DFT results

CrOPSi (Pmc21), ferromagnetic alignment by PBEsol -> a-axis length 3.481 Å, cell parameter along the b axis 7.567 Å, lattice constant c 4.679 Å, ρ 3.424 g/cm³, average nearest-neighbour interatomic distance 1.977 Å
oxygen (R-3m), at 1.5 GPa by LDA (remark: doubtful: the gap is so narrow that the bands may be crossed or inverted) -> calculated band gap 0.06 eV
2H-strontium nickelate, under biaxial strain of +1.6% in the (11-20) plane by DD-RSH-CAM -> calculated band gap 4.11 eV
ordered Sr0.5Ca0.5Pt2Sb2 (P4mm), under biaxial strain of +4.5% in the (001) plane by MACE-MPA-0 (machine-learned potential) -> mean atomic volume 24.3 Å3/atom
Au4CaIn2 (I4/mmm), under biaxial strain of -1% in the (100) plane by PET-OMat-S (machine-learned potential) -> mean atomic volume 21.1 Å3/atom
BiSbTl2 (P-4m2) by r2SCAN -> bulk modulus B0 34 GPa
C4HfPZr4 (I4/mmm) by SevenNet-l3i5 (machine-learned potential) -> formation enthalpy -0.89 eV atom⁻¹
CoHf2Zr (Cmc21), uniaxial [100] strain of -2.4% by PBEsol -> mean atomic volume 18.5 Å3/atom
MoGa2 (P6222), -0.75% biaxial strain in the (0001) plane by PET-OMat-S (machine-learned potential) -> strain energy Es 1.726 meV per atom, mean in-plane stress σ∥ (positive = tensile) -2.057 GPa
ordered InAs0.5Sb0.5 (P4/nmm), starting from the P4/nmm structure by r2SCAN -> formation enthalpy -0.06 eV atom⁻¹
P2Po3 (R-3m) by LDA -> formation enthalpy 0.20 eV atom⁻¹
Hf2Ga2C (R-3m) by HSE06 -> formation enthalpy -0.63 eV atom⁻¹
Pd4Ag2ZnGa (P4/mmm) by r2SCAN -> formation enthalpy -0.44 eV atom⁻¹
ordered TiFeCoAl0.5Ga0.5 (P-4m2), lattice fixed to that of Ti2Fe2Ir2AlGa by LDA -> near-Fermi-level density of states (DOS, window half-width ≈ 0.2 eV) 0.237 states/eV per atom
La2Mn4Sn4Y (Immm), at 2 GPa by HISS (remark: not the ground state) -> near-Fermi-level density of states (DOS, window half-width ≈ 0.4 eV) 0.449 states/eV per atom, spin polarisation near the Fermi level -51.55 %, maximum site-projected spin moment 4.497 μB
As2BaZn2 (P-3m1), under biaxial strain of -2% in the (0001) plane by LDA -> strain energy Es 7.668 meV per atom, mean in-plane stress σ∥ (positive = tensile) -2.831 GPa